Crystal, Functional, Remark, Result
amorphous Si41N38C21 at 2.297 g/cm³, DFT (r2SCAN), a learned potential made the glass, static dielectric constant 7.73
amorphous Ga38.4Zn2O59.6, r2SCAN+rVV10, a learned potential made the glass, density 5.317 g/cm³; Young's modulus 116 GPa; mean coordination of the cations 4.62; mean bond length 1.901 Å; formation energy -1.99 eV/atom
amorphous Sn67Zn33 oxide, r2SCAN with HSE06's shift, a learned potential made the glass, refractive index at 633 nm 2.078
amorphous Al29.6Sr7Si4.5O56N2.9, r2SCAN with HSE06's shift, a learned potential made the glass, calculated Tauc gap 5.27 eV; refractive index at 633 nm 1.671
"amorphous silicon-arsenic-selenium (29 at.% Si, 20 at.% As and 51 at.% Se)", DFT (r2SCAN), a learned potential made the glass, static dielectric constant 7.40
amorphous Ta21.2Sr13O65.9, r2SCAN with HSE06's shift, a learned potential made the glass, calculated Tauc gap 4.96 eV; refractive index at 633 nm 1.960
amorphous Hf90Al10 oxynitride with 7% N, r2SCAN with HSE06's shift, a learned potential made the glass, calculated Tauc gap 4.62 eV; refractive index at 633 nm 2.123
amorphous Sn13.8Zn10.6Al9.8Ga5.1O60.6, r2SCAN with HSE06's shift, a learned potential made the glass, refractive index at 633 nm 1.947
"amorphous germanium-arsenic-selenium (18 at.% Ge, 41 at.% As and 41 at.% Se)", hybrid DFT (HSE06), a learned potential made the glass, calculated gap without tail states 1.98 eV
amorphous Nb75Ti25 oxide, DFT (r2SCAN), a learned potential made the glass, static dielectric constant 24.9
amorphous In29.2Ga5.5Al2.4Ge2.4O60.5, r2SCAN with HSE06's shift, a learned potential made the glass, refractive index at 633 nm 2.050
amorphous Mo3N2, DFT (r2SCAN), a learned potential made the glass, density 8.606 g/cm³; mean coordination 9.09; mean bond length 2.551 Å; formation energy -0.196 eV/atom
amorphous Hf58La42 oxide, r2SCAN with HSE06's shift, a learned potential made the glass, calculated Tauc gap 5.32 eV; refractive index at 633 nm 2.074
amorphous Zr52La30Ti18 oxide, r2SCAN with HSE06's shift, a learned potential made the glass, calculated Tauc gap 4.61 eV; refractive index at 633 nm 2.156
amorphous Ge15.7Ta15.1O69.2, r2SCAN with HSE06's shift, a learned potential made the glass, calculated Tauc gap 4.96 eV; refractive index at 633 nm 1.894
amorphous Ba14.5Te23.7O61.8, r2SCAN+rVV10, a learned potential made the glass, density 5.342 g/cm³; Young's modulus 35.9 GPa; mean coordination of the cations 5.26; mean bond length 2.428 Å; formation energy -1.84 eV/atom
amorphous Si20.8Al11.8B3.2O64.2, r2SCAN+rVV10, a learned potential made the glass, density 2.450 g/cm³; Young's modulus 80.5 GPa; mean coordination of the cations 4.01; mean bond length 1.664 Å; formation energy -2.96 eV/atom
amorphous In61Ga26Sn13 oxide, DFT (r2SCAN), a learned potential made the glass, static dielectric constant 14.7
amorphous Sn16.7Hf10Si6.7O66.7, DFT (r2SCAN), a learned potential made the glass, static dielectric constant 12.7
amorphous Si84Ba6B5Y5 oxynitride with 22% N, r2SCAN+rVV10, a learned potential made the glass, density 2.718 g/cm³; Young's modulus 80.6 GPa; mean coordination of the cations 4.18; mean bond length 1.804 Å; formation energy -2.52 eV/atom
amorphous Ga13.1Sn10.7Si7.8Ge3.9O64.5, DFT (r2SCAN), a learned potential made the glass, static dielectric constant 9.97
amorphous Al12.3Zn11.9In9.8Si7O59, r2SCAN with HSE06's shift, a learned potential made the glass, refractive index at 633 nm 1.797
amorphous Si26.5B10.1Y5.5O21.5N36.5, r2SCAN+rVV10, a learned potential made the glass, density 3.038 g/cm³; Young's modulus 148 GPa; mean coordination of the cations 4.04; mean bond length 1.799 Å; formation energy -1.77 eV/atom
amorphous In58Sn21Zn21 oxide, r2SCAN+rVV10, a learned potential made the glass, density 6.559 g/cm³; Young's modulus 108 GPa; mean coordination of the cations 5.39; mean bond length 2.109 Å; formation energy -1.73 eV/atom
"amorphous SiN:H (38 at.% Si, 27 at.% N and 35 at.% H, ρ = 2.098 g/cm³)", r2SCAN+rVV10, a learned potential made the glass, Young's modulus 87.7 GPa; mean bond length 1.856 Å; formation energy -0.469 eV/atom; pressure 0.39 GPa
"amorphous germanium-selenium-sulfur (17 at.% Ge, 30 at.% Se and 53 at.% S)", r2SCAN with HSE06's shift, a learned potential made the glass, refractive index at 1550 nm 2.231
amorphous Zr22Ti8.2Ta2.6O67.1, r2SCAN with HSE06's shift, a learned potential made the glass, calculated Tauc gap 4.34 eV; refractive index at 633 nm 2.264
"amorphous germanium-antimony-tellurium (27 at.% Ge, 25 at.% Sb and 48 at.% Te)", hybrid DFT (HSE06), a learned potential made the glass, calculated gap without tail states 1.16 eV
"amorphous germanium-antimony-selenium-sulfur (16 at.% Ge, 21 at.% Sb, 40 at.% Se and 23 at.% S)", r2SCAN+rVV10, a learned potential made the glass, density 4.265 g/cm³; Young's modulus 17.5 GPa; mean coordination 2.54; mean bond length 2.450 Å; formation energy -0.223 eV/atom
"amorphous silicon-antimony-tellurium-selenium (12 at.% Si, 19 at.% Sb, 28 at.% Te and 41 at.% Se)", r2SCAN+rVV10, a learned potential made the glass, density 4.796 g/cm³; Young's modulus 16.5 GPa; mean coordination 2.50; mean bond length 2.576 Å; formation energy -0.177 eV/atom
amorphous Al55Y31Si14 oxide, a learned potential, -, density 3.645 g/cm³; number density 78.95 atoms/nm³; mean coordination of the cations 5.009
amorphous In29.2Ga6.6Mg5.3O58.9, r2SCAN+rVV10, a learned potential made the glass, density 6.336 g/cm³; Young's modulus 110 GPa; mean coordination of the cations 5.38; mean bond length 2.113 Å; formation energy -1.93 eV/atom